Calculated properties

Calculations on Ba5O9Pt2 [P321, No. 150] with r²SCAN yield a vibrational free energy (50 K) of 49 meV/atom, a vibrational free energy (100 K) of 46 meV/atom, a vibrational free energy (200 K) of 31 meV/atom, a vibrational free energy (298 K) of 7 meV/atom, a vibrational free energy (600 K) of -105 meV/atom and a vibrational free energy (1000 K) of -311 meV/atom. With HSE06, we obtain for MoSi2-type Al2Os an electronic permittivity of 14.0, a refractive index of 3.74, a birefringence of 0.147, a reflectance below the gap of 0.334 and an electronic polarisability of 8.03 Å³ per formula unit.